HfPt2SSe5 [P3m1, trigonal] by HSE06+D3(BJ) (remark: doubtful: it includes the strain energy of another functional's geometry) → E_f -0.81 eV/atom
C6H6Te6 [P2_1/c, monoclinic] by HSE06+D3(BJ) → calculated Eg (direct) 2.623 eV
HfTiW2Si4 [Pmmm] by PBEsol+DMFT → largest paramagnetic-state d-shell local moment at long times 0.093 μB, maximum equal-time d-shell moment 1.590 μB, effective mass enhancement 1.022
CsPbSb [P6_3mc, hexagonal] by vdW-DF-C09 → calculated Eg (direct) 0.678 eV